First-principles data

| compound | symmetry | case | theory | theoretical band gap [eV] |
|---|---|---|---|---|
| ordered Mg0.75Zn0.25O | Pmmm | +2% (100) biaxial strain | GW (G₀W₀@PBE) | 4.97 |